First-principles data

We ran PET-MAD-S 1.6 (machine-learned potential) on CdSb<sub>4</sub>TeTl<sub>4</sub> (space group R3m) and found that its V/N is 37.0 Å^3/atom.
We ran HSE06 hybrid DFT on AgCu<sub>3</sub>Pd<sub>2</sub> (space group P4/mmm) and found that its V/N is 13.9 Å^3/atom.